DFT results

Crystal  Symmetry  System  Theory  Calculated minimum direct energy gap [eV]
LiH$_{3}$NI  P2$_{1}$  -  DD-RSH-CAM  6.714
BaAg$_{2}$SiO$_{3}$Se  Cmm2  biaxially strained by -2% in the (100) plane  GLLB-SC  1.457